[PBEsol] hexagonal RbK2Bi (No. 187), (11-20) slab, 12.4 Å slab: surface energy γ = 0.23 J/m^2
[SevenNet-0 (machine-learned potential)] tetragonal AgCuAl3 (No. 107), (1 1 0) slab, 4.0 Å slab: surface energy γ = 0.87 J/m^2
[OFR2] trigonal Co2NiSi3 (No. 164), (11-20) slab, 7.8 Å slab (remark: doubtful: it includes the strain energy of another functional's geometry): surface energy γ = 0.97 J/m^2
[r²SCAN] cubic Sc2RuCo (No. 225), (1 1 0) slab, 6.6 Å slab: surface energy γ = 2.17 J/m^2
[PBEsol+D3] anticotunnite Li2O, (0 1 0) slab, 7.7 Å slab (remark: doubtful: it includes the strain energy of another functional's geometry): surface energy γ = 1.39 J/m^2
[r²SCAN+D3(BJ)-ATM+SOC] trigonal BaYPt2P2 (No. 164), (11-20) slab, 4.1 Å slab: surface energy γ = 1.24 J/m^2
[PBEsol] hexagonal MgNi3 (No. 194), (0001) slab, 8.2 Å slab: surface energy γ = 1.83 J/m^2
[SevenNet-l3i5 (machine-learned potential)] orthorhombic MgZn2S3 (No. 44), (0 1 0) slab, 11.6 Å slab: surface energy γ = 0.43 J/m^2
[SevenNet-l3i5 (machine-learned potential)] orthorhombic MgNiIn (No. 62), (0 1 0) slab, 8.6 Å slab: surface energy γ = 0.70 J/m^2
[r²SCAN] monoclinic Yb2OS2 (No. 14), (0 1 0) slab, 10.0 Å slab: surface energy γ = 1.27 J/m^2
[PET-OMat-S (machine-learned potential)] monoclinic NiCu (No. 12), (0 0 1) slab, 11.5 Å slab: surface energy γ = 2.17 J/m^2
[HSE06] cubic ScRh3 (No. 221), (3 1 1) slab, 7.0 Å slab (remark: doubtful: it includes the strain energy of another functional's geometry): surface energy γ = 2.29 J/m^2
[r²SCAN] rhombohedral RuCo3Ni3 (No. 160), (11-20) slab, 3.8 Å slab (remark: doubtful): surface energy γ = 2.45 J/m^2
[PBEsol] tetragonal ScPt2Si2 (No. 129), (1 0 0) slab, 11.6 Å slab: surface energy γ = 1.72 J/m^2
[SCAN+rVV10] tetragonal TiGa (No. 141), (0 0 1) slab, 14.4 Å slab (remark: doubtful: it includes the strain energy of another functional's geometry): surface energy γ = 1.74 J/m^2
[PBEsol] Pt6Ni5P (Immm), (001) surface, 11.5 Å film: surface energy γ = 2.26 J/m^2
[HSE06] tetragonal Hf2NiZnN (No. 129), (1 0 0) slab, 8.5 Å slab (remark: doubtful: it includes the strain energy of another functional's geometry): surface energy γ = 1.65 J/m^2
[HSE06] hexagonal YZrB4 (No. 191), (11-20) slab, 4.8 Å slab (remark: doubtful: it includes the strain energy of another functional's geometry): surface energy γ = 2.95 J/m^2
[r²SCAN+SOC] TaIrZn2 (F-43m), (110) surface, 8.7 Å film: surface energy γ = 2.00 J/m^2
[LDA] orthorhombic LaRhSn2 (No. 63), (0 0 1) slab, 9.2 Å slab (remark: doubtful: it includes the strain energy of another functional's geometry): surface energy γ = 1.16 J/m^2
[HSE06] tetragonal Au4Cu4Ge (No. 139), (0 0 1) slab, 7.5 Å slab (remark: doubtful: it includes the strain energy of another functional's geometry): surface energy γ = 1.00 J/m^2
[r²SCAN] tetragonal La5Ag3 (No. 123), (1 1 0) slab, 8.0 Å slab: surface energy γ = 0.76 J/m^2
[LDA] YCu4 (I4/mmm), (001) surface, 4.4 Å film (remark: doubtful: it includes the strain energy of another functional's geometry): surface energy γ = 1.39 J/m^2
[PBEsol] NiGe (P4/nmm), (001) surface, 14.4 Å film: surface energy γ = 1.40 J/m^2